Computed values

Crystal & Space group & System & Functional & Remark & Result \\
\hline
C5FeO5 & C2/c & at 4 GPa & mTASK & doubtful & direction-averaged hole mass m_h (harmonic mean) 7.189 m₀ \\
C₁₁H₁₇NO₃ & P1, no. 1 & uniaxial [001] strain of +0.75% & HSE06+D3(BJ) & doubtful & direction-averaged hole mass m_h (harmonic mean) 5.923 m₀ \\
Ba₃HfMn₂O₉ & P-3m1, no. 164 & - & DFT (PBEsol) & - & direction-averaged hole mass m_h (harmonic mean) 2.303 m₀; largest atomic spin magnetic moment 2.544 Bohr magnetons \\
BaCu2O4 & I41/a & - & DFT (PBEsol) & doubtful & direction-averaged hole mass m_h (harmonic mean) 3.637 m₀ \\
Be₄HgTe₅ & I-4m2, no. 119 & - & WC & - & direction-averaged hole mass m_h (harmonic mean) 0.298 m₀ \\
Cd4Te3Se & P-43m & - & DFT (PBEsol) & - & direction-averaged hole mass m_h (harmonic mean) 0.130 m₀ \\
Sn2ZnO3 & P21/m & - & LAK & - & direction-averaged hole mass m_h (harmonic mean) 0.749 m₀ \\
GaBN2 & P3m1 & +1% biaxial strain in the (0001) plane & WC & - & direction-averaged hole mass m_h (harmonic mean) 0.695 m₀ \\
MgZn₄S₃Se₂ & R3m, no. 160 & - & LAK & - & direction-averaged hole mass m_h (harmonic mean) 0.477 m₀ \\
LiZrRhGe & F-43m, no. 216 & - & DFT-LDA & - & direction-averaged hole mass m_h (harmonic mean) 0.914 m₀; VRH shear modulus G 73.57 GPa; Young's modulus E in the Hill approximation 191.1 GPa; elastic constant C11 217.9 GPa; elastic constant C12 128.7 GPa \\
MgCdPb2O4 & Pmm2 & on the lattice of MgCdSn2O4 & r²SCAN+rVV10 & - & direction-averaged hole mass m_h (harmonic mean) 0.890 m₀; median ħω of optical transitions 4.262 eV \\
C₅H₅ClIN & P2₁/m, no. 11 & uniaxial [001] strain of -1.5% & r²SCAN+D4 & - & direction-averaged hole mass m_h (harmonic mean) 3.422 m₀ \\
InGeS₃ & C2/m, no. 12 & - & mBJ & doubtful & direction-averaged hole mass m_h (harmonic mean) 1.161 m₀ \\
Sr₄Ti₃O₁₀ & I4/mmm, no. 139 & under 6 GPa & r2SCAN meta-GGA & - & direction-averaged hole mass m_h (harmonic mean) 1.455 m₀ \\
dialuminium titanium pentaoxide & Pnnm, no. 58 & - & MS2 & doubtful & direction-averaged hole mass m_h (harmonic mean) 4.079 m₀ \\
C₃H₆N₁₀O₃ & P1, no. 1 & under 4 GPa & r²SCAN+rVV10 & - & direction-averaged hole mass m_h (harmonic mean) 1.733 m₀ \\